r2SCAN molecular dynamics run on SiC (F-43m), recoiling C atom, bonded to 4 Si, 184-atom cell at 0 K, kicked along [0.17 -1 0.01], 48° from pointing at a bonded neighbour, on a line that passes 0.7 Å from the C atom 4.3 Å ahead, one trajectory after a recoil of 20.6 eV finished: kinetic energy of the primary knock-on atom at 269.95 fs = 0.50 eV
transition-state theory on r2SCAN+rVV10 run on amorphous Si28B6P4O75 (BPSG, 3 B : 2 P : 14 Si), reaction Si-O + H2 → Si-H + H-O of one molecule with one Si-O bond, attack on Si bonded to 4 O, cleaving one typical 1.62 Å bond to O that bridges 2 Si at 136° (remark: not checked against measurements; the glass is a bond-switching model; may be several orders of magnitude too high; no tunnelling or back reaction) finished: log10 of the rate constant in s⁻¹ from the pre-reaction complex at 25 °C = -27.9, base-10 logarithm of the per-bond reaction rate in s⁻¹ under equilibrium with the gas phase (p = 1 bar, T = 25 °C) = -37.3
HSE06 on r2SCAN+rVV10 geometries run on free-standing (001) slab of polar orthorhombic (Pca21) ZrO2 with 6 cation layers, polar along c, 1 O removed from each face per 27 Å² cell and 2 Cl added per O removed, polarity labels refer to the as-cut slab (remark: not checked against measurements) finished: energy of the parent bulk crystal relative to the bulk monoclinic (P21/c) phase = 62.7 meV per cation
PBEsol ΔSCF on r2SCAN+rVV10 geometries run on amorphous Si3N4 bearing 4.3 NH2 groups and 4.3 NH groups per square nanometer, C atom (in C2H6In; bonded to 3 H and In; one of 2 alike) of reacted InMe3 (split into C2H6In (on N) and CH3 (on Si)), coverage = 0.86/nm2 (remark: its lab check passed, but had no case like this; one small patch, and a learned potential made the glass; the surface is metastable, as it has a lower form; other products may be lower) finished: C 1s binding energy (referenced to the vacuum level of the adsorbate-free surface, calibrated to one measured line) = 288.08 eV
B2GP-PLYP-D3(BJ)//ωB97X-D3(BJ) run on removal of NH2 from gaseous W(NH2)3 to leave W(NH2)2 (remark: not checked against measurements; a ground state's spin is unsure) finished: BDE(0 K) = 4.20 eV
r2SCAN+rVV10 run on AlCl3 adsorbed on α-cristobalite SiO2(101) with 4.9 OCH3 per nm², coverage 0.61 per nm², intact (remark: at best metastable, as a reacted form is lower in r2SCAN+rVV10) finished: surface deformation energy = 0.49 eV, distortion energy of the adsorbate, E_dist,ads = 0.46 eV, interaction energy of adsorbate and substrate frozen in their adsorbed geometries = -2.59 eV, ΔE_c,nl on adsorption (nonlocal dispersion term) = -0.38 eV, adsorption-induced change in zero-point energy = 0.03 eV, highest harmonic vibrational frequency of the adsorbate = 559 cm-1
PBE0-D3(BJ)//ωB97X-D3(BJ) run on gas-phase dissociative electron attachment e⁻ + Si(nBu)Cl3 → Si(nBu)Cl2⁻ + Cl (remark: not checked against measurements) finished: thermochemical threshold E_th(0 K) = 2.61 eV
r2SCAN+rVV10//rev-vdW-DF2 run on reaction 5 Al(C2H5)3(g) + TaCl5(g) → Ta(s) + 5 Al(C2H5)2Cl(g) + 5/2 C2H4(g) + 5/2 C2H6(g) (remark: this method missed its lab check, putting depositions too far uphill) finished: electronic reaction energy ΔE_r = -1.63 eV, reaction free energy ΔG(T = 200 °C, p_i = 1 bar for each gas) = -4.38 eV, reaction free energy ΔG(T = 300 °C, p_i = 1 bar for each gas) = -4.94 eV, reaction free energy ΔG(T = 400 °C, p_i = 1 bar for each gas) = -5.47 eV